DFT results

rev-vdW-DF2 gives a film, in (001) orientation, of Ir$_{4}$LaGe$_{6}$ (about 9 Å thick (on the ordered crystal's own axes), with Sn for the outermost Ge) an average DOS within approximately ±0.2 eV of the Fermi level of 0.551 states/eV per atom.

vdW-DF-C09 predicts that an isolated sheet of NiTaTe$_{2}$ (Pmna, #53) (1 layer) has an average DOS within approximately ±0.2 eV of the Fermi level of 0.529 states/eV per atom.

DFT (PBEsol) predicts that the (11-20) surface of HfTi3As2P2 (P3m1) (3.6 Å film) has an average DOS within approximately ±0.2 eV of the Fermi level of 0.590 states/eV per atom.

TM predicts that a (110)-oriented Zn$_{2}$AgZr surface (Fm-3m, #225) (11.3 Å film) has an average DOS within approximately ±0.2 eV of the Fermi level of 0.567 states/eV per atom.